- NbSeTe (space group P63mc, hexagonal), free-standing 2D crystal, thickness of 5 layers: DFT (LDA) N(E) within ~0.2 eV of EF 1.026 states/eV per atom
- Al3CuPtTi (space group Amm2, orthorhombic), (010) face, thickness t = 7.4 Å: DFT-PBEsol N(E) within ~0.2 eV of EF 0.629 states/eV per atom
- TaZrC2 (space group P4/mmm, tetragonal), (110) face, thickness t = 6.9 Å: DFT (r2SCAN) N(E) within ~0.2 eV of EF 0.268 states/eV per atom
- Si3CGe2 (space group P3m1, trigonal), (11-20) face, thickness t = 7.3 Å: DFT-PBE N(E) within ~0.2 eV of EF 0.225 states/eV per atom
- ZrHfCN (space group R3m, rhombohedral), (11-20) face, thickness t = 6.5 Å: vdW-DF (remark: doubtful) N(E) within ~0.2 eV of EF 0.500 states/eV per atom
- WSi2, thin film exposing the (101) face, about 9 Å thick, with arsenic in place of the outermost silicon: DFT-PBEsol N(E) within ~0.2 eV of EF 0.273 states/eV per atom
- NbSiC2 (space group P63mc, hexagonal), (10-10) face, thickness t = 13.8 Å: DFT-PBEsol N(E) within ~0.2 eV of EF 0.277 states/eV per atom
- fcc Sn, (111) face, thickness t = 10.9 Å: DFT (LDA) N(E) within ~0.2 eV of EF 0.532 states/eV per atom
- RuIr (space group P-3m1), (10-10) surface, 9.4 Å film: DFT-PBEsol N(E) within ~0.2 eV of EF 1.316 states/eV per atom
- ScIn3C3 (space group P-6m2), (11-20) surface, 7.6 Å film: DFT-PBEsol N(E) within ~0.2 eV of EF 0.329 states/eV per atom
- Cu, (001) film, about 7 Å thick, with Sb for the outermost Cu: WC N(E) within ~0.2 eV of EF 0.283 states/eV per atom
- Mg2Li (space group P-3m1, trigonal), (10-10) face, thickness t = 10.9 Å: DFT-PBEsol N(E) within ~0.2 eV of EF 0.476 states/eV per atom
- TiCu (space group P-6m2), (11-20) surface, 6.6 Å film: DFT-PBEsol N(E) within ~0.2 eV of EF 1.226 states/eV per atom
- FeCl2 (space group R-3m, rhombohedral): LDA (VWN) N(E) within ~0.2 eV of EF 0.833 states/eV per atom, Fermi velocity averaged over the Fermi surface 1.376 10⁵ m/s, spin polarization ratio near the Fermi energy -100 %, max. atomic spin moment ms 3.491 μB [measured: ordered moment 4.4 μB (hexagonal, for Fe, neutron diffraction)]
- Ni2LuB2C (space group I4/mmm, tetragonal), (100) face, thickness t = 5.2 Å: DFT-PBEsol N(E) within ~0.2 eV of EF 0.565 states/eV per atom
- ZrN (space group P63/mmc, hexagonal), (10-10) face, thickness t = 11.0 Å: DFT-PBE N(E) within ~0.2 eV of EF 0.396 states/eV per atom
- delta-TiH2: DFT-PBE N(E) within ~0.2 eV of EF 0.584 states/eV per atom, Fermi velocity averaged over the Fermi surface 1.896 10⁵ m/s
- Ir3V (space group I4/mmm, tetragonal): PBE+rVV10L N(E) within ~0.2 eV of EF 0.737 states/eV per atom, Fermi velocity averaged over the Fermi surface 4.165 10⁵ m/s
- PtMnSb (space group F-43m, cubic), (110) face, thickness t = 6.6 Å: DFT-PBE (remark: doubtful) N(E) within ~0.2 eV of EF 0.347 states/eV per atom, spin polarization ratio near the Fermi energy 39.65 %
- L12 Ni3Fe (space group Pm-3m): DFT (LDA) N(E) within ~0.2 eV of EF 0.810 states/eV per atom, Fermi velocity averaged over the Fermi surface 2.976 10⁵ m/s, spin polarization ratio near the Fermi energy -59.91 %, max. atomic spin moment ms 2.792 μB [measured: ordered moment 2.99 μB (Cu3Au type, for Fe, ordered state)]
- NbTaC (space group P3m1, trigonal), (11-20) face, thickness t = 4.7 Å: DFT-PBEsol N(E) within ~0.2 eV of EF 0.809 states/eV per atom
- Ga, thin film exposing the (010) face, ~12 Å thick: PBE+D3(BJ) N(E) within ~0.2 eV of EF 0.563 states/eV per atom
- Hf2ZrTiN4 (space group C2/m): DFT-PBEsol N(E) within ~0.2 eV of EF 0.356 states/eV per atom, polycrystalline shear modulus in the Voigt-Reuss-Hill approximation 167.0 GPa, Hill-averaged Young's modulus 416.2 GPa, Voigt-Reuss-Hill Poisson ratio ν_VRH 0.246, polycrystalline P-wave velocity 6.913 km/s, S-wave velocity of the polycrystalline material 4.013 km/s
- AgCoAs4 (space group R-3m, rhombohedral), (11-20) face, thickness t = 6.3 Å: DFT-PBE N(E) within ~0.2 eV of EF 0.497 states/eV per atom